DFT results

Na3PbIn3O8 in R-3m
functional: r²SCAN
mean atoms-in-molecules (AIM) charge on Na: 0.88 e
mean atoms-in-molecules (AIM) charge on Pb: 2.02 e
mean atoms-in-molecules (AIM) charge on In: 1.90 e
mean atoms-in-molecules (AIM) charge on O: -1.29 e

Y₅HfRh₆ in Immm, no. 71
functional: r²SCAN
mean atoms-in-molecules (AIM) charge on Y: 1.61 e
mean atoms-in-molecules (AIM) charge on Hf: 1.62 e
mean atoms-in-molecules (AIM) charge on Rh: -1.61 e

SrCu₄As₂ in R3̄m, no. 166
functional: r²SCAN
mean atoms-in-molecules (AIM) charge on Sr: 1.39 e
mean atoms-in-molecules (AIM) charge on Cu: 0.12 e
mean atoms-in-molecules (AIM) charge on As: -0.93 e

WPd12Zn3 in P4/mmm
functional: r²SCAN
mean atoms-in-molecules (AIM) charge on W: 1.20 e
mean atoms-in-molecules (AIM) charge on Pd: -0.24 e
mean atoms-in-molecules (AIM) charge on Zn: 0.55 e

FeGa₂TeO₈ in Cmmm, no. 65
functional: r2SCAN+U
mean atoms-in-molecules (AIM) charge on Fe: 2.01 e
mean atoms-in-molecules (AIM) charge on Ga: 2.07 e
mean atoms-in-molecules (AIM) charge on Te: 3.49 e
mean atoms-in-molecules (AIM) charge on O: -1.20 e

Mg₈Ir₂Ga in C2/m, no. 12
functional: r²SCAN
mean atoms-in-molecules (AIM) charge on Mg: 1.48 e
mean atoms-in-molecules (AIM) charge on Ir: -4.52 e
mean atoms-in-molecules (AIM) charge on Ga: -2.81 e

SmMnSi in P4/nmm, no. 129
functional: r²SCAN
mean atoms-in-molecules (AIM) charge on Sm: 1.26 e
mean atoms-in-molecules (AIM) charge on Mn: 0.36 e
mean atoms-in-molecules (AIM) charge on Si: -1.62 e

α-LiNH2 in I-4
functional: r²SCAN
mean atoms-in-molecules (AIM) charge on Li: 0.88 e
mean atoms-in-molecules (AIM) charge on N: -1.50 e
mean atoms-in-molecules (AIM) charge on H: 0.31 e